Calculated properties

InGaZnO4 in the amorphous phase, O atom (bonded to 1 In, 1 Ga and 2 Zn; 3.75 Å from the defect) at interstitial H (charge +1; as a hydroxyl; nearest metals Zn at 2.5 Å, In at 2.6 Å, Ga at 3.0 Å, In at 3.0 Å and In at 3.2 Å)
functional: HSE06 on r2SCAN geometries
remark: such values missed their lab check; a learned potential made the glass; includes a lasting rearrangement of the glass
C_Q (e²qQ/h) of ¹⁷O: -2.40 MHz